Simulation summary

| Compound | Space group | System | Functional | Remark | Result |
|---|---|---|---|---|---|
| monoclinic Sn3S4Se2 | C2/m, No. 12 | isolated sheet, 1-layer | PBEsol+D3(BJ) | - | CBM depth below vacuum 5.2 eV |
| trigonal Co2AlSi2 | P-3m1, No. 164 | (10-10) slab, 13.5 Å thick layer | v2-sregTM | - | workfunction 4.8 eV |
| rhombohedral K4RuN6O12 | R-3, No. 148 | neutral K vacancy (VK) (site 2 of 2), 46-site supercell | PBEsol | doubtful: the run may have ended in a false, metastable or unconverged electronic or spin state | largest local spin magnetic moment μ_spin 0.324 μ_B |
| monoclinic ordered Mg0.75Zn0.25Pt | C2/m, No. 12 | Mg-site Ca (CaMg) (next to 8 Pt and 4 Zn), substituted fraction x = 1/12 | PBEsol | - | energy of substitution 0.6 eV |